According to HSE06 hybrid DFT, orthorhombic NbWAl (space group Fmm2, #42) has a heat of formation of -0.1 eV/atom.